According to r2SCAN molecular dynamics, the recoil ejection of TiF from the surface of TiN(100) after 5.6 per nm² N-to-3 F replacements on the bare surface (outward-normal kick to the whole TiF group, 1 Ti-N and 3 Ti-F bonds to the surface, Ti 0.74 Å below the highest atom, 0.71 nm² cell, 0 K) (remark: not checked against measurements) has an estimated final outward KE of escaped TiF following a recoil of 9.625 eV of 0.86 eV, an estimated final outward KE of escaped TiF following a recoil of 10.2 eV of 1.43 eV and an estimated final outward KE of escaped TiF following a recoil of 12.13 eV of 2.65 eV.